First-principles data

theta-Al2O3 (C2/m), Ca migration by the interstitial mechanism, path: the lowest for long-range travel along one line, charge +2 by DFT-PBEsol (remark: not checked against measurements) → lowest eigenvalue of the saddle-point elastic dipole tensor relative to the orientation-averaged ground state (positive for lattice expansion) -10.5 eV, middle eigenvalue of ΔP = P_saddle − ⟨P_ground state⟩, with ⟨ ⟩ the average over orientations (positive for lattice expansion) 0.6 eV, highest principal value of the activation elastic dipole tensor (saddle point minus orientation-averaged ground state, positive for expansion) 17.6 eV
amorphous In-Zn oxide (In:Zn = 2:1), O atom (bonded to 2 In and 1 Zn; 2.90 Å from the defect) at interstitial H (charge -1; as H on metal; nearest metals In at 1.7 Å, Zn at 1.8 Å, In at 2.1 Å, In at 3.3 Å and In at 3.4 Å) by LAK on r2SCAN geometries (remark: such values missed their lab check; a learned potential made the glass; usually not the lowest form at this charge) → ¹⁷O quadrupole coupling constant (C_Q) 4.46 MHz
wurtzite gallium(III) nitride, arsenic-lithium pair (AsN–LiGa), charge -1, spin 1/2, about C3v symmetry, nucleus: N with 3 Ga at 1.89 to 1.90 Å and 1 Li at 1.96 Å, 3.05 Å from the atom with the most spin, mean of 3 alike by hybrid DFT (HSE06) → smallest-magnitude principal value of the ¹⁴N hyperfine tensor 9.61 MHz, nitrogen-14 hyperfine interaction tensor eigenvalue with the middle absolute value 9.65 MHz, largest-magnitude principal component of the nitrogen-14 hyperfine interaction 23.0 MHz, core spin-polarisation contribution to the ¹⁴N Fermi contact term -4.32 MHz
zero-bias junction of FE Hf0.5Zr0.5O2(001) (Pca2_1) with Ta-terminated TaN(111) on both sides, 8 cation planes thick, ordered alloy, rock-salt TaN strained to fit the film, abrupt single-domain model, polarization counted from cubic fluorite, with 1/2 O removed and 1/2 F added for each outermost cation at its top interface, polarized away from the top interface by PBEsol on r2SCAN+rVV10 geometries (remark: not checked against measurements; an electrode reconstructed in the reference capacitor) → electron barrier shift ΔΦ_e at the upper interface (nonstoichiometric minus stoichiometric) 0.16 eV
rutile GeO2 (P42/mnm), interstitial Al, charge +3, no free-carrier scattering, 1e20 defects/cm³, averaged over directions by HSE06 (partly with r2SCAN force constants) + T-matrix and Boltzmann transport (remark: the same calculation in r2SCAN missed its lab check on dopants that give free carriers; the defect's scattering is probably a little low) → phonon thermal conductivity at 300 K with mean free paths limited to 20 nm by boundary scattering 11.1 W/mK, phonon thermal conductivity at 300 K with mean free paths limited to 100 nm by boundary scattering 17.0 W/mK, phonon thermal conductivity at 300 K with mean free paths limited to 1000 nm by boundary scattering 24.4 W/mK
GaMe3 adsorbed on InP(100)-(2×2), ending in P dimers with one H each, coverage 0.72 per nm², reacted: split into GaC2H6 (on P) and CH3 (on P), 1 Ga-C bond opened by r2SCAN+rVV10 (remark: not checked against measurements; other products may be lower) → adsorption energy with surface reaction, referenced to the gas-phase molecule (exothermic negative) -2.04 eV
tin substituted for silicon at the coincidence interface between silicon-terminated CoSi2(111) and ruthenium (0001), interfacial solute density of one atom per 0.86 nm², 7:13 surface cells in coincidence at 5.2°, ruthenium layer strained by 2% and 2% by DFT-PBEsol (remark: not checked against measurements; an idealized interface, with no sites tried inside the Ru) → minimum segregation energy over all sites, relative to a substitutional site in bulk CoSi2 (negative if bound) -0.54 eV
hafnium dioxide (No. 29), aluminum-silicon pair (AlHf–SiHf), most stable geometry for each charge state by hybrid DFT (HSE06) (remark: not checked against measurements) → change in charged-state formation energy at E_F = VBM, q = -1, hydrostatic ΔV/V = -1.5% 14 meV, change in charged-state formation energy at E_F = VBM, q = -1, hydrostatic ΔV/V = +1.5% -40 meV, change in defect formation energy at -2% biaxial strain in the (001) plane for charge state -1, with the Fermi level at the VBM 28 meV, change in defect formation energy at +2% biaxial strain in the (001) plane for charge state -1, with the Fermi level at the VBM -343 meV, formation energy change ΔE_form at the VBM for defect charge -1 (uniaxial stress ∥ [100], -1% strain) 78 meV, formation energy change ΔE_form at the VBM for defect charge -1 (uniaxial stress ∥ [100], +1% strain) -107 meV
monoclinic gallia, iron-lithium pair (FeGa–LiGa), charge +1, spin 3, on the Ga site with 4 O at a mean 1.84 Å and the Ga site with 6 O at a mean 2.00 Å, about C1 symmetry, nucleus: O with 1 Fe at 1.71 Å, 1 Li at 1.96 Å and 1 Ga at 2.04 Å, 1.71 Å from the atom with the most spin by hybrid DFT (HSE06) → a_iso(¹⁷O) -5.26 MHz, A_dip(¹⁷O) (A∥ = A_iso + 2A_dip) 7.50 MHz, nuclear quadrupole coupling constant of ¹⁷O -7.14 MHz, EFG asymmetry parameter η 0.38, net spin within the atom's Voronoi cell 0.096 electrons, PAW-sphere s spin population of the atom 0.004 electrons
4H-silicon carbide (No. 186), interstitial fluorine atom (F_i), 4H host, orientation-averaged, 1×10²⁰ defects per cm³ in charge state +1, scattering by free electrons and holes omitted by PBEsol (partly with r2SCAN force constants) + T-matrix and Boltzmann transport (remark: the same calculation in r2SCAN missed its lab check on dopants that give free carriers; the defect's scattering is probably a little low; rough, as an atom is too loosely held to be harmonic) → phonon thermal conductivity at 200 K 393 W/mK, phonon thermal conductivity at 400 K 167 W/mK, phonon thermal conductivity at 600 K 110 W/mK
bare Ir(111), C atom (in C5H7O2; bonded to 3 H and C; one of 2 alike) of the adsorbed product of the step Cu(acac)2 → Cu(acac)* + acac*, coverage 0.98 per nm² by r2SCAN on r2SCAN+rVV10 geometries (remark: the product may have lower forms) → atoms-in-molecules (AIM) charge on C in the ground state -0.05 e, atoms-in-molecules (AIM) charge on C with the core vacancy present and its charge counted -1.14 e, adsorbate Bader electron gain in the core-hole state (overstates charge transfer) 0.61
reaction SiF* + H* → HF* + Si* on Si-terminated ZrSi2(021) (axes c < a < b) by harmonic transition-state theory on rev-vdW-DF2 (remark: this method missed its lab check on barriers) → log10(k_f/s⁻¹) at 200 °C, per site at unit coverages -11.2, log10(k_f/s⁻¹) at 300 °C, per site at unit coverages -7.0, log10(k_f/s⁻¹) at 400 °C, per site at unit coverages -4.0, log10(k_rev/s⁻¹) at 300 °C, per site at unit coverages 7.0
adsorbed H atom on the mixed Al–Sc termination of Al3Sc(111) in the presence of preadsorbed Br (8.6 atoms nm⁻²), supercell area of 1.16 nm² by RPBE//rev-vdW-DF2 (remark: the same calculation in rev-vdW-DF2 missed its lab check on clean surfaces) → E_form (ref. H2(g)) -0.09 eV, change in adsorption energy relative to the clean surface (positive = weaker binding) 0.21 eV
clean Co(0001), O atom (bonded to C; one of 3 alike) of intact adsorbed W(CO)6, areal coverage of 1.19 per square nanometer by PBEsol ΔSCF on r2SCAN+rVV10 geometries (remark: its lab check passed, but had no case like this; at best metastable, as a reacted form is lower; a charge-transfer final state, so the main line may lie higher) → O 1s core-level binding energy (CLBE, Fermi-level reference, aligned to one measured peak) 532.33 eV
gas-phase dissociative ionization e⁻ + VH(NHMe)3 → VH(NHMe)2 + NHMe⁺ (rearranged) + 2 e⁻ by B2GP-PLYP-D3(BJ)//ωB97X-D3(BJ) (remark: not checked against measurements) → minimum energy thermochemically required for the reaction at 0 K 9.32 eV
cubic Sc2O3 (Ia-3), Nb on Sc's site, on the 8a site with 6 O neighbours at a mean 2.12 Å by r2SCAN with HSE06 band edges (remark: less sure for a partly filled d or f shell; the host's gap may be too narrow) → double acceptor level (2-/1-) above E_v 5.39 eV, double acceptor level (2-/1-) below E_c 0.30 eV
gaseous ZrF4(AsH3), name: (arsine)tetrafluorozirconium by B2GP-PLYP-D3(BJ)//ωB97X-D3(BJ) (remark: not checked against measurements) → adiabatic electron affinity (anion is a weakly bound complex of fragments) 0.34 eV, VDE of the anion (dissociated into weakly bound fragments) 2.02 eV
amorphous In-Zn mixed oxide with a molar In-to-Zn ratio of 5:1, O atom (of a hydroxyl; neighbours In at 2.14 Å (which has 4 O), In at 2.20 Å (5 O), In at 2.58 Å (6 O); H at 1.002 Å; 1.0 Å from the defect) at an O vacancy holding two H (charge +2; as one H on metal and a hydroxyl; the missing O was bonded to 3 In; nearest metals In at 1.9 Å, In at 2.2 Å, In at 2.7 Å, In at 3.1 Å and In at 3.3 Å) by HSE06 on r2SCAN geometries (remark: such values missed their lab check; a learned potential made the glass) → ¹⁷O quadrupole coupling constant (C_Q) -3.74 MHz, EFG asymmetry parameter η 0.55
gaseous Co(acac)(C4H6), name: (acetylacetonato)(butadiene)cobalt by binary-encounter-Bethe (BEB) theory on G0W0 levels//ωB97X-D3(BJ) (remark: not checked against measurements; spin-contaminated) → total electron-impact ionization cross section at 8 eV 0.0769 Å², total electron-impact ionization cross section at 10 eV 0.783 Å², total electron-impact ionization cross section at 12 eV 1.97 Å², total electron-impact ionization cross section at 15 eV 4.64 Å², total electron-impact ionization cross section at 20 eV 10.8 Å², total electron-impact ionization cross section at 30 eV 20.0 Å²
Si–Si bond scission by HF2⁻ in water for the silicon model cluster Si(SiH3)F2–SiH3, 1 M etchant, no further explicit water, associative path by ωB97M-V/SMD//B3LYP-D4 (remark: this method missed its lab check; no saddle was found, so a constrained structure stands in for it; in ωB97M-V/SMD it lies below a neighboring minimum, so is no barrier from that side; with so few waters the separated reactants lie too high, so the etchant seems too reactive) → activation free energy from the separated reactants to the first transition state (Si–F bond formation) at 25 °C 18.5 kJ/mol
Si-rich a-SiN:H with 13 at.% H (Si52N56H16 model), reaction Si-N + HCl → Si-Cl + H-N of one molecule with one Si-N bond, attack on Si with 3 N and 1 Si neighbours at one 1.78 Å bond chosen for a low-lying transition state, the departing N joined to 3 Si at 103° and 113° to the bond by PBE0-D3(BJ) on r2SCAN+rVV10 geometries (remark: the glass is a bond-switching model) → calculated Γ-point band gap of the cell before the molecule is introduced 3.99 eV, calculated supercell band gap at Γ with the unreacted molecule nearby 3.96 eV
gaseous ZrCl4(C2H4), name: tetrachloro(ethylene)zirconium by binary-encounter-Bethe (BEB) theory on G0W0 levels//ωB97X-D3(BJ) (remark: not checked against measurements) → electron collisional ionisation rate coefficient in a Maxwellian plasma with kT_e = 2 eV 3.9e-16 m³/s, electron collisional ionisation rate coefficient in a Maxwellian plasma with kT_e = 3 eV 4e-15 m³/s, electron collisional ionisation rate coefficient in a Maxwellian plasma with kT_e = 5 eV 3e-14 m³/s, electron collisional ionisation rate coefficient in a Maxwellian plasma with kT_e = 10 eV 1.6e-13 m³/s
InGaZnO4 in the R3m structure with 11.1% La occupancy of the In positions (dopant density 1.4×10²¹ cm⁻³), Ga and Zn ordered into separate layers, periodic impurities in the neutral charge state, lattice vectors from r2SCAN before doping, SOC off by HSE06 on r2SCAN geometries (remark: not checked against measurements) → conduction-band velocity normalised to the undoped value, after correction for supercell folding, at the energy to which one electron per dopant would fill the band 1.01, spectral weight of the unfolded conduction band at the level corresponding to one electron per dopant 94 %, proportion of conduction-band wavefunction weight on La sites at E_F assuming one electron per dopant 0.4 %, projected weight of the undoped conduction band on the atom to be replaced, at the level one electron per dopant would reach 2.9 %
gaseous Mn(iPr-amd)2, name: bis(N,N'-diisopropylacetamidinato)manganese by ωB97X-D3(BJ) → Hirshfeld charge of the manganese atom 0.39 e, Hirshfeld charge on each N,N'-diisopropylacetamidinato ligand -0.20 e, Hirshfeld atomic spin population of manganese 4.61, Hirshfeld spin population on each N,N'-diisopropylacetamidinato ligand 0.19
Mn_i in amorphous Si3N4, charge state +1, averaged over cells by PBEsol on r2SCAN geometries (remark: not checked against measurements; a learned potential made the glass; the guest binds to a flaw of the glass in some cells; a lower path may be missing) → migration barrier over 10 Å from the lowest-energy site 3.06 eV
wurtzite-type GaN with beryllium substituted on 16.7% and germanium on 16.7% of the cation sites, zero stress, one Ga32Be8Ge8N48 SQS supercell, best unconstrained minimum-energy path found for switching 48 f.u. by HSE06 on r2SCAN+rVV10 geometries → calculated energy band gap (at the transition state) 3.12 eV
polar orthorhombic (Pca21) ZrO2, (101) film at +1% biaxial strain, uniform polarization reversal with oxygen crossing the cation planes, through Pbcm by r2SCAN+rVV10 (remark: not checked against measurements) → ferroelectric switching barrier 148.9 meV per formula unit, spontaneous polarisation along c, taken as half the switched charge 67.9 μC cm⁻², spontaneous polarisation normal to the film surface, P_s,⊥ 48.4 μC cm⁻²
C on Si's site with added H near the interface of SiO2 on the polar faces of 4H-SiC, 3.8 Å into the 4H-SiC from interface 2, the C face, (000-1), of 4H-SiC against SiO2 by DFT (r2SCAN) (remark: one site in one model; the passivant doesn't stay bonded at the defect; not checked against measurements) → energy gain on capture of a free H atom (positive if bound) without change of the charge state 0 2.03 eV, energy gained on binding a free H atom with the Fermi level at the top of the 4H-SiC valence band 3.07 eV, energy cost of removing the bound H as a free atom with E_F at mid-gap of 4H-SiC 2.03 eV
gas-phase proton-transfer reaction SiH2I2 + HN(CH3)2 → SiHI2N(CH3)2 + H2 by transition-state theory with Eckart tunneling on PBE0-D3(BJ)//ωB97X-D3(BJ) (remark: the same calculation in ωB97M-V missed its lab check on rates) → decadic logarithm of the reaction rate constant in cm³ per molecule per second at 100 °C in the high-pressure limit -28.2, decadic logarithm of the reaction rate constant in cm³ per molecule per second at 200 °C in the high-pressure limit -25.6, decadic logarithm of the reaction rate constant in cm³ per molecule per second at 300 °C in the high-pressure limit -23.8, decadic logarithm of the reaction rate constant in cm³ per molecule per second at 400 °C in the high-pressure limit -22.4
reaction Ni(CH3CH(CH2)CH3)Cl* → Ni(CH3C(CH2)CH3)Cl* + H* on Al-terminated NiAl(100) by harmonic transition-state theory on r2SCAN+rVV10//rev-vdW-DF2 (remark: the same calculation in rev-vdW-DF2 missed its lab check on barriers; the barrier may be too low, as DFT didn't follow the whole path) → log10 k_fwd (s⁻¹) at 200 °C 11.0, log10 k_fwd (s⁻¹) at 300 °C 11.4, log10 k_fwd (s⁻¹) at 400 °C 11.6
SiHCl3 adsorbate on Si-terminated Mo3Si(110) bearing 11.8 N atoms nm⁻², supercell area of 1.35 nm² by r2SCAN+rVV10//rev-vdW-DF2 (remark: the same calculation in rev-vdW-DF2 missed its lab check on clean surfaces; the surface itself rearranges; the layer rearranges into a lower form than its reference; may include a further rebuilding of the surface) → E_ads (negative if bound) -0.54 eV
HZO (No. 7), gallium-gallium pair (GaHf–GaHf), polar orthorhombic phase, Hf and Zr in alternate (001) planes, charge -2, atom: Ga with 6 O at 1.92 to 2.26 Å, part of the defect by PBEsol ΔSCF on r2SCAN geometries (remark: such values missed their lab check, which had only other elements) → Ga 2p core-level shift with respect to Ga_Hf in the -1 charge state -0.39 eV